{"formula": "hexagonal Y5Pb3", "sg": "P63/mcm", "xc": "optB86b-vdW", "density of states N(E) averaged over approximately EF ± 0.4 eV [states/eV per atom]": 0.687}